{"formula": "Ni2CuIn", "sg": "I-4m2", "case": "(100) surface, 9.3 Å film", "xc": "BLYP", "DOS near EF (about ±0.2 eV) [states/eV per atom]": 0.714}
{"formula": "ScAgGe", "sg": "P-62m", "case": "(10-10) facet, 7.9 Å thick", "xc": "LDA", "DOS near EF (about ±0.2 eV) [states/eV per atom]": 0.546}
{"formula": "Pt7Ag2", "sg": "P-31m", "case": "(0001) facet, 6.9 Å thick", "xc": "WC", "remark": "doubtful", "DOS near EF (about ±0.2 eV) [states/eV per atom]": 1.420}
{"formula": "BaScAs", "sg": "P4/nmm", "case": "(101) facet, 7.9 Å thick", "xc": "HSE06", "DOS near EF (about ±0.2 eV) [states/eV per atom]": 0.803}
{"formula": "TaSn2", "sg": "P6422", "case": "(0001) surface, 9.8 Å film", "xc": "HSEsol+SOC", "DOS near EF (about ±0.2 eV) [states/eV per atom]": 0.598}
{"formula": "NbNiGe", "sg": "Pnma", "case": "(100) facet, 12.5 Å thick", "xc": "r2SCAN+rVV10", "DOS near EF (about ±0.2 eV) [states/eV per atom]": 0.804}
{"formula": "Ti4SnTe8", "sg": "F-43m", "case": "(001) facet, 5.6 Å thick", "xc": "r²SCAN", "DOS near EF (about ±0.2 eV) [states/eV per atom]": 0.449, "spin polarization P close to the Fermi level [%]": 84.04, "highest spin magnetic moment among all atomic sites [μ_B]": 0.902}
{"formula": "YScInAl", "sg": "F-43m", "xc": "rev-vdW-DF2", "DOS near EF (about ±0.2 eV) [states/eV per atom]": 0.486}
{"formula": "WCr", "case": "(001) surface slab, ≈12 Å thick, W → V substitution at the outermost W sites", "xc": "PBEsol", "remark": "doubtful", "DOS near EF (about ±0.2 eV) [states/eV per atom]": 0.966, "spin polarization P close to the Fermi level [%]": 27.30, "highest spin magnetic moment among all atomic sites [μ_B]": 1.276}
{"formula": "TaNb5Ru6", "sg": "Immm", "case": "(001) facet, 12.6 Å thick", "xc": "HSE06", "DOS near EF (about ±0.2 eV) [states/eV per atom]": 0.606}
{"formula": "Hf5N4", "sg": "I4/m", "case": "(100) facet, 3.5 Å thick", "xc": "PBEsol", "DOS near EF (about ±0.2 eV) [states/eV per atom]": 0.686}
{"formula": "WRhPt3Ni", "sg": "Cmcm", "case": "(010) facet, 14.0 Å thick", "xc": "PBEsol", "DOS near EF (about ±0.2 eV) [states/eV per atom]": 1.074}
{"formula": "HfNi7As2", "sg": "I4/mmm", "case": "(100) surface, 7.4 Å film", "xc": "r2SCAN+SOC", "DOS near EF (about ±0.2 eV) [states/eV per atom]": 0.737}
{"formula": "Zr4NiGa", "sg": "P4/mcc", "case": "(101) facet, 8.2 Å thick", "xc": "r2SCAN+rVV10", "DOS near EF (about ±0.2 eV) [states/eV per atom]": 1.030}
{"formula": "Hf2AgCu", "sg": "P4mm", "xc": "r²SCAN", "DOS near EF (about ±0.2 eV) [states/eV per atom]": 0.518, "Fermi-surface average of vF [10⁵ m/s]": 4.681}
{"formula": "theta-TaN", "sg": "P-6m2", "case": "(11-20) surface, 8.8 Å film", "xc": "r²SCAN", "DOS near EF (about ±0.2 eV) [states/eV per atom]": 0.488}
{"formula": "Mn", "sg": "P63/mmc", "case": "(0001) facet, 15.9 Å thick", "xc": "vdW-DF3-opt1", "DOS near EF (about ±0.2 eV) [states/eV per atom]": 1.244}
{"formula": "ZrTaCSn", "sg": "P-3m1", "xc": "PBEsol", "DOS near EF (about ±0.2 eV) [states/eV per atom]": 0.390, "modulus of rigidity (Hill average) [GPa]": 88.97, "VRH-averaged elastic modulus E [GPa]": 224.8, "elastic tensor component C11 [GPa]": 250.3, "elastic tensor component C12 [GPa]": 79.35, "elastic tensor component C13 [GPa]": 127.5}
{"formula": "Y2RhPd", "sg": "Fm-3m", "case": "(110) facet, 7.3 Å thick", "xc": "mBEEF", "remark": "doubtful", "DOS near EF (about ±0.2 eV) [states/eV per atom]": 0.732}
{"formula": "Cs2BiF6", "sg": "Fm-3m", "case": "(110) facet, 9.9 Å thick", "xc": "r²SCAN", "DOS near EF (about ±0.2 eV) [states/eV per atom]": 0.455}
{"formula": "AlCu", "case": "(010) surface slab, ca. 8 Å thick, in the ordered crystal's own setting, outermost Al sites occupied by Ti", "xc": "MS0", "DOS near EF (about ±0.2 eV) [states/eV per atom]": 0.763}
{"formula": "Ir7Rh2", "sg": "P-31m", "case": "(11-20) surface, 7.0 Å film", "xc": "r2SCAN+D3(BJ)+SOC", "remark": "doubtful", "DOS near EF (about ±0.2 eV) [states/eV per atom]": 1.272}
{"formula": "MgAuZn2", "sg": "I4/mmm", "case": "(100) surface, 8.1 Å film", "xc": "HISS+SOC", "remark": "doubtful", "DOS near EF (about ±0.2 eV) [states/eV per atom]": 0.258}
{"formula": "RuNi4Al5", "sg": "C2/m", "case": "(100) surface, 17.8 Å film", "xc": "PBEsol", "DOS near EF (about ±0.2 eV) [states/eV per atom]": 0.440}
{"formula": "BaAg2BSe4", "sg": "I-42m", "case": "(100) facet, 10.2 Å thick", "xc": "HISS", "DOS near EF (about ±0.2 eV) [states/eV per atom]": 0.284}
{"formula": "BaLa3", "case": "(11-20) surface slab, ≈11 Å thick, Ba → Ca substitution at the outermost Ba sites", "xc": "HSE06", "DOS near EF (about ±0.2 eV) [states/eV per atom]": 1.265}
{"formula": "TiPt4", "case": "(001) surface slab, ca. 14 Å thick, in the ordered crystal's own setting, outermost Pt sites occupied by Ir", "xc": "HISS+SOC", "DOS near EF (about ±0.2 eV) [states/eV per atom]": 0.503}
{"formula": "Pd8As2P", "sg": "C2/m", "case": "(100) surface, 13.5 Å film", "xc": "optB88-vdW", "DOS near EF (about ±0.2 eV) [states/eV per atom]": 0.469}
{"formula": "TaPt2", "sg": "Immm", "case": "(110) surface, 11.4 Å film", "xc": "MVS", "DOS near EF (about ±0.2 eV) [states/eV per atom]": 0.476}
{"formula": "Y3Pd3Ag2", "sg": "P63/mcm", "case": "(10-11) facet, 8.8 Å thick", "xc": "PBEsol", "DOS near EF (about ±0.2 eV) [states/eV per atom]": 0.635}
{"formula": "Au3InSb2", "sg": "I4/mmm", "case": "(100) facet, 4.0 Å thick", "xc": "r2SCAN+SOC", "remark": "doubtful", "DOS near EF (about ±0.2 eV) [states/eV per atom]": 0.507}
{"formula": "La9Ga4", "sg": "I4/m", "case": "(101) facet, 9.3 Å thick", "xc": "PBEsol", "DOS near EF (about ±0.2 eV) [states/eV per atom]": 1.192}